First-principles data

1. non-crystalline 44.9In2O3–55.1SnO2 (mol%): r2SCAN+rVV10 (remark: a learned potential made the glass; this method failed its lab check; its conductivities tend to be low) 600 K thermal conductivity by the Allen-Feldman (AF) method 0.921 W m-1 K-1